Calculated properties

According to DFT (PBE), Sn4S7Se (No. 160) (-1% uniaxial strain along [0001]) (remark: doubtful) has a hole mass (harmonic mean over directions) of 0.883 m_e.
According to DFT (PBE), SnGe2O6 (No. 21) (remark: doubtful) has a hole mass (harmonic mean over directions) of 3.336 m_e.
According to GLLB-SC, ZrTiO4 (zirconium titanate) (No. 8) (+1.6% uniaxial strain along [010], other dimensions held) (remark: doubtful) has a hole mass (harmonic mean over directions) of 8.915 m_e.
According to DFT (PBEsol), Ta2NbPO10 (No. 25) (remark: doubtful) has a hole mass (harmonic mean over directions) of 2.435 m_e.